monoclinic HfO<sub>2</sub> (P2<sub>1</sub>/c), niobium–silicon complex (Nb<sub>Hf</sub>–Si<sub>Hf</sub>), μ<sub>tot</sub>(q = -2) = 1 μB, μ<sub>tot</sub>(q = -3) = 2 μB; HISS (remark: may be a broken-symmetry spin state; the pair isn't bound at some charges; the host also self-traps holes; such values missed their lab check); emission FWHM at 0 K for hole capture in charge state -3: 0.63 eV
wurtzite GaN (P6<sub>3</sub>mc), iron–vacancy complex (Fe<sub>Ga</sub>–V<sub>Ga</sub>), μ<sub>tot</sub>(q = 0) = 2 μB, μ<sub>tot</sub>(q = -1) = 3 μB; r2SCAN meta-GGA (remark: the spin is unsure; may be a broken-symmetry spin state; such values missed their lab check); FWHM at 0 K of the luminescence from electron capture by a centre of charge 0: 0.31 eV; emission FWHM at 0 K for hole capture in charge state -1: 0.33 eV